Simulation summary

crystal; case; theory; remark; E_ads for reactive adsorption from the gas phase (negative if exothermic) [eV]
atomic S adsorbed on α-cristobalite SiO2(101) with 2.4 OSiMe3 and 2.4 OH per nm²; coverage 0.61 per nm², reacted: CH3S (with CH3 from the surface, on Si); ωB97M-V//r2SCAN+rVV10; "not checked against measurements; one of several forms of this termination; other products may be lower"; -3.22
Al(NMe2)3 adsorbed on amorphous HfO2 with 6.7 OH per nm²; coverage 0.84 per nm², reacted: AlC6H19N3 (with H from the surface, on Hf and O); HSE06-D3//r2SCAN+rVV10; "not checked against measurements; one small patch, and a learned potential made the glass; counts from the monomer, though the vapour can be largely dimers; other products may be lower"; -2.99
C2H4 adsorbed on Si(111), with one CH3 on each top Si atom; coverage 0.87 per nm², reacted: C3H7 (with CH3 from the surface, on Si); r2SCAN+rVV10; "not checked against measurements; other products may be lower"; -0.91
ClF3 adsorbed on a bare anatase TiO2(101) slab; coverage 0.86 per nm², reacted: split into F2Cl (on O) and F (on Ti), 1 Cl-F bond opened; RPBE-D3//r2SCAN+rVV10; "not checked against measurements; other products may be lower"; -0.89
SiH3Cl adsorbate on the clean (0001) surface of ruthenium; coverage 0.99 per nm², reacted: split into SiCl (on Ru) and 3 × H (on Ru), 3 Si-H bonds opened; vdW-DF2; the same calculation in r2SCAN+rVV10 missed its lab check; -2.00
hydroxylated wurtzite ZnO(0001) (5.6 bridging OH per nm²) with adsorbed HF; coverage 0.92 per nm², reacted: split into F (on Zn) and H (on O), 1 F-H bond opened; RPBE-D3//r2SCAN+rVV10; "not checked against measurements; the slab has an unscreened polarization field; other products may be lower"; -1.67
SiMeCl3 adsorbed on amorphous Al2O3 with 7.2 OH per nm²; coverage 0.90 per nm², reacted: split into SiCH3Cl2 (on O) and Cl (unbound), 1 Si-Cl bond opened; r2SCAN+rVV10; "not checked against measurements; one small patch, and a learned potential made the glass; the surface is metastable, as it has a lower form; other products may be lower"; -1.89
HfCp2Me2 adsorbed on bare Mo(110); coverage 0.89 per nm², reacted: split into HfC11H13 (on Mo) and CH3 (on Mo), 1 Hf-C and 1 C-H bonds opened and 1 Hf-H bond formed; vdW-DF2; "the same calculation in r2SCAN+rVV10 missed its lab check; other products may be lower"; -1.51